DFT results

Compound	Space group	System	Method	Remark	Result
CuGeAsSe	R3m	neutral Cu antisite on the As site (CuAs), 28-atom cell	PBEsol	-	D(E) averaged from about 0.4 eV below to about 0.4 eV above E_F 0.251 states/eV per atom
WMoRh2Co4	Amm2	-	HSEsol	-	D(E) averaged from about 0.4 eV below to about 0.4 eV above E_F 0.399 states/eV per atom; near-E_F spin polarization 2.33 %; max. atomic spin moment m_s 1.629 μ_B
Zr2VCo3	R-3m	-	HSE06	-	D(E) averaged from about 0.4 eV below to about 0.4 eV above E_F 0.578 states/eV per atom
Au7Cu2	P-62m	Li substitutional on Au (LiAu) (12-fold site), 1 in 21	BEEF-vdW	doubtful	D(E) averaged from about 0.4 eV below to about 0.4 eV above E_F 0.302 states/eV per atom
Ta5Mo3	Pmm2	-	PBEsol	-	D(E) averaged from about 0.4 eV below to about 0.4 eV above E_F 0.865 states/eV per atom
Zr2PtPdCu2In2	P-4m2	neutral In antisite on the Pd site (InPd), 32-atom cell	r²SCAN	-	D(E) averaged from about 0.4 eV below to about 0.4 eV above E_F 0.295 states/eV per atom
CoPt3Ni2Al5Cd	P1	far pair	HISS	not the ground state	D(E) averaged from about 0.4 eV below to about 0.4 eV above E_F 0.190 states/eV per atom; near-E_F spin polarization 8.81 %; total spin magnetic moment of the cell 5.652 μ_B; max. atomic spin moment m_s 1.804 μ_B
C15 TiCo2	Fd-3m	Ga substituting for Co, 25% Ga	LDA	doubtful: the average over energy may be far from the value at the Fermi level itself, and can even change the other way	D(E) averaged from about 0.4 eV below to about 0.4 eV above E_F 1.303 states/eV per atom
Zr2MoCu	Fm-3m	neutral H interstitial, 32-atom cell	WC	-	D(E) averaged from about 0.4 eV below to about 0.4 eV above E_F 0.721 states/eV per atom
Cu2Sb2Se5	-	sheet	vdW-DF	-	D(E) averaged from about 0.4 eV below to about 0.4 eV above E_F 0.560 states/eV per atom
Y2Pd3Ga4Al	P-4m2	-	PBEsol	doubtful: it relaxed to a cell whose proportions differ from the given one's by over 8%	D(E) averaged from about 0.4 eV below to about 0.4 eV above E_F 0.518 states/eV per atom
BaPtIrGe2	I-4m2	neutral Ir-site vacancy (VIr), 25-atom cell	rev-vdW-DF2	-	D(E) averaged from about 0.4 eV below to about 0.4 eV above E_F 0.433 states/eV per atom
Ta7Mo	P2/m	neutral Mo antisite on the Ta site (MoTa) (site 2 of 4), 32-atom cell	HSE06	-	D(E) averaged from about 0.4 eV below to about 0.4 eV above E_F 0.927 states/eV per atom
Hf3Ni4Ge2Si2	C2/m	-	PBEsol	-	D(E) averaged from about 0.4 eV below to about 0.4 eV above E_F 0.367 states/eV per atom
Ti2W	P-3m1	Ta substitutional on Ti (TaTi), 1 in 36	TM	-	D(E) averaged from about 0.4 eV below to about 0.4 eV above E_F 1.387 states/eV per atom
MgWRh6	P4/mmm	-	HISS	-	D(E) averaged from about 0.4 eV below to about 0.4 eV above E_F 0.456 states/eV per atom
Co6HfZr2Si6	I4/mmm	-	SCAN+rVV10	-	D(E) averaged from about 0.4 eV below to about 0.4 eV above E_F 0.464 states/eV per atom
PtAuAl2	P2_1/c	-	LDA	-	D(E) averaged from about 0.4 eV below to about 0.4 eV above E_F 0.237 states/eV per atom
Hf3AlN	Cmcm	Si substitutional on Al (SiAl), 1 in 6	PBEsol	-	D(E) averaged from about 0.4 eV below to about 0.4 eV above E_F 0.489 states/eV per atom
Pd3Se	I-4	-	PBEsol	-	D(E) averaged from about 0.4 eV below to about 0.4 eV above E_F 0.480 states/eV per atom
Hf2W2C3Si	P6_3/mmc	-	HSE06	-	D(E) averaged from about 0.4 eV below to about 0.4 eV above E_F 0.286 states/eV per atom; polycrystalline shear modulus in the Voigt-Reuss-Hill approximation 161.1 GPa; polycrystalline Young's modulus (Hill) 398.7 GPa; second-order elastic constant C11 453.5 GPa; second-order elastic constant C12 148.3 GPa; second-order elastic constant C13 163.8 GPa
ZrTiN	C2/m	-	r2SCAN+SOC	-	D(E) averaged from about 0.4 eV below to about 0.4 eV above E_F 0.675 states/eV per atom
Ca3LaY3Te8	R-3m	W substituting for Y, 1 in 6	optB88-vdW	-	D(E) averaged from about 0.4 eV below to about 0.4 eV above E_F 0.389 states/eV per atom
La2SeS	P4/mmm	Te substituting for S, 1 in 8	r²SCAN	-	D(E) averaged from about 0.4 eV below to about 0.4 eV above E_F 0.573 states/eV per atom